Calculated properties

Compound; Symmetry; Theory; a-axis lattice constant [angstrom]; c-axis length [angstrom]; Mass density [g/cc]; Mean nearest-neighbor separation [angstrom]; min. Br–1NN distance [angstrom]; Maximum first-shell bond length around bromine [angstrom]
BrFe2P; R-3m; PBEsol; 3.411; 17.18; 6.404; 2.322; 2.769; 2.769